DFT results

HfFeAs in P-62m / WC (remark: not the ground state; doubtful: it includes the strain energy of another functional's geometry) / formation energy from the elements: -0.73 eV per atom
HgInGa4Se8 in P-42m / HSE06 (remark: doubtful: it includes the strain energy of another functional's geometry) / formation energy from the elements: -0.56 eV per atom
NbSi in F-43m / LDA (remark: doubtful: it includes the strain energy of another functional's geometry) / formation energy from the elements: 1.00 eV per atom
GeBi2S2Te2 in Pmm2 / PBEsol / formation energy from the elements: -0.12 eV per atom
HfPt4Se7Te3 in P3m1 / LAK (remark: doubtful: it includes the strain energy of another functional's geometry) / formation energy from the elements: -0.59 eV per atom
Sr4Se3 in R-3m / r2SCAN+D3(BJ) / formation energy from the elements: -2.02 eV per atom
Pb2Sn4MgCdTe8 in Fmmm / r2SCAN / formation energy from the elements: -0.42 eV per atom
Mo2FeTe4 in P-1 / PBEsol / formation energy from the elements: -0.26 eV per atom
Ru3AgCu4 in Cm / HSE06 (remark: doubtful: it includes the strain energy of another functional's geometry) / formation energy from the elements: 0.33 eV per atom
CdGeIn2O5 in P3m1 / HSE06 (remark: doubtful: it includes the strain energy of another functional's geometry) / formation energy from the elements: -1.13 eV per atom
Nb7Cu in I4/mmm / PET-OMat-S (machine-learned potential) / formation energy from the elements: 0.08 eV per atom
Pt5NiSb in P4/mmm / vdW-DF (remark: doubtful: it includes the strain energy of another functional's geometry) / formation energy from the elements: 0.02 eV per atom
Cd7BeS7Se in R3m / r2SCAN / formation energy from the elements: -0.79 eV per atom
CaOF in C2/m / RPA@r2SCAN / formation energy from the elements: -3.19 eV per atom
KBrI6 in C2/m / LDA (remark: doubtful: it includes the strain energy of another functional's geometry) / formation energy from the elements: -0.80 eV per atom
In5N3As2 in R3m / r2SCAN (remark: doubtful: it includes the strain energy of another functional's geometry) / formation energy from the elements: 0.00 eV per atom
Fe3Zn in R-3m / PBEsol / formation energy from the elements: 0.09 eV per atom
Zr2Ta2NbNi in C2/m / r2SCAN / formation energy from the elements: -0.07 eV per atom
BaSr3Au4Sn4 in C2/m / PBEsol / formation energy from the elements: -0.71 eV per atom
CsNa2As in Pmmn / r2SCAN / formation energy from the elements: -0.52 eV per atom
Cr2TiVN4 in Cm / PBEsol / formation energy from the elements: -1.05 eV per atom
Zn2Ge3O8 in C2/m / r2SCAN / formation energy from the elements: -1.79 eV per atom
Cu2O in P42/mnm / SevenNet-l3i5 (machine-learned potential) / formation energy from the elements: -0.18 eV per atom [measured: Cu2O (cuprite, Pn-3m): formation enthalpy -168.6 kJ/mol (298 K)]
BaIn4GeSi2 in P4/mmm / LDA / formation energy from the elements: -0.08 eV per atom